DFT (r2SCAN) gives Ti4BeN2 (Cmcm) a ΔHf of -1.28 eV atom⁻¹.
DFT (r2SCAN) gives Sr₄Al₆O₁₂Te (I-43m) a ΔHf of -3.23 eV atom⁻¹.